Calculated properties

According to r2SCAN+D3(BJ), the Ba2IrO3 (010) surface in Immm (slab thickness = 4.0 Å) has a specific surface energy of 0.99 J m⁻².
According to r²SCAN, La substituting for Y in Y2Pt3NiGe4 in C222 (1 out of 6) has a DOS near EF (about ±0.4 eV) of 0.506 states/eV per atom.
At the SevenNet-0 (machine-learned potential) level, neutral Li at an interstitial site in UOSe in P4/nmm (24-atom supercell, referenced to the pure elements) shows a ΔEf of 0.16 eV.
According to HSE12, the (010) surface of KCNSe in P21/c (3.7 Å film) has an electron affinity χ of 1.33 eV.
According to r²SCAN, Zn substituting for Al in Ca2GaAl in Cmcm (1 out of 8) has a lattice parameter a of 9.258 Å, a b-axis lattice constant of 7.657 Å, a c lattice constant of 5.530 Å, an average of the 4 shortest interatomic distances from the doping site of 2.686 Å and a relative change in volume per atom of -0.307 %.
At the r²SCAN level, Mn substituting for Co (site 3 of 4) in CoFe in P4mm (1 out of 16) shows a DOS near EF (about ±0.4 eV) of 0.457 states/eV per atom, a DOS spin polarization near EF of -40.60 %, a total magnetization of the cell of 74.83 μB and a largest single-site spin moment (m_max) of 2.888 μB.
At the r²SCAN level, O substituting for B (9-fold site) in Ta3B4 in Immm (1 out of 20) shows a substitution energy E_sub of -0.22 eV.
According to r²SCAN, neutral Cl on the Tl site in TlO3Cl in R3m (calculated in a cell of 35 atoms) has a total magnetization of the cell of 2 μB.
According to HSE, Cd substituting for Au in AuCu in Pmma (1 out of 16) has a DOS near EF (about ±0.4 eV) of 0.236 states/eV per atom.
According to HSE, Ba3SrPt4Te4 in C2/m has a calculated energy gap of 0.00 eV.
At the TASK level, a neutral As vacancy defect (site 3 of 3) in InAl4P2As3 in Cm (calculated in a cell of 30 atoms) (remark: doubtful) shows a total magnetization of the cell of 1 μB.
At the r²SCAN level, In5N2As2Sb in R3m shows an E_form of 0.03 eV atom⁻¹.
According to GGA-PBEsol, the BaCaF2 (10-10) surface in R-3m (slab thickness = 6.3 Å) has a vacuum work function of 2.37 eV.
According to optB86b-vdW, a neutral F interstitial in NbMoSeTe3 in P3m1 (24-atom cell, from the pure elements) (remark: doubtful: it includes the strain energy of another functional's geometry) has a ΔEf of -2.25 eV.
According to GGA-PBEsol, the Zr2Ni2Sn (100) surface in P4_2/mnm (slab thickness = 14.0 Å) has a vacuum work function of 3.70 eV.
At the SevenNet-l3i5 (machine-learned potential) level, RhPt3 in R-3m shows a volume of 15.6 Å³ per atom.
According to LDA, Mg substituting for In (site 1 of 3) in Sc2In3GaN6 in P3m1 (1 out of 9) (remark: doubtful: it includes the strain energy of another functional's geometry) has a substitution energy E_sub of -1.27 eV.
According to r²SCAN, O substituting for F (6-fold site) in CsNa2F3 in Immm (1 out of 15) has a substitution energy E_sub of 4.12 eV.
At the r²SCAN level, TiCo2Ga3 in Cmcm shows a volume of 13.8 Å³ per atom.
According to r²SCAN, Sb substituting for Pd in MoSi2-type Ti2Pd in I4/mmm (1 out of 9) has a lattice parameter a of 3.141 Å, a c lattice constant of 9.870 Å, an average of the 8 shortest interatomic distances from the doping site of 2.792 Å and a relative change in volume per atom of 1.901 %.
According to MEAM (force field), the (10-11) surface of W4Ni9 in R-3m (7.9 Å film) has a specific surface energy of 2.16 J m⁻².
At the PBE0@PBE level, a nanosheet of SbInSeTe2 in R3m (number of layers: 2) (remark: doubtful) shows an ionization potential of 5.12 eV.
According to r2SCAN+SOC, the Y3ScAg2 (110) surface in P4/mmm (slab thickness = 10.1 Å) has a DOS near EF (about ±0.2 eV) of 1.055 states/eV per atom.
At the LDA level, Ga4Al4Te3Se5 in P3m1 shows a calculated widest gap in the density of states around EF of 0.650 eV and a calculated energy separation between the highest filled and lowest empty states of 0.650 eV.